Simulation summary

Compound & Space group & Theory & Result & measured \\
\hline
La1 O4 Sr1 V1 & Cc, #9 & r2SCAN & magnetic moment 0.0 μ_B/atom & - \\
Fe1 Ge1 Nb1 & P4/nmm, #129 & r2SCAN & ΔH$_{f}$ -0.4 eV per atom & - \\
Al1 Co2 W3 & P4/mmm, #123 & r2SCAN & density 13.76 g/cc; cohesive energy of the solid 6.19 eV per atom; Fermi-level density of states 0.259 per eV per atom & - \\
tungsten(VI) dichloride dioxide & Pmc2$_{1}$, #26 & r2SCAN+U+rVV10 & ΔH$_{f}$ -1.6 eV per atom & WO2Cl2 (phase not stated): formation enthalpy -186.5 kcal/mol (298 K) \\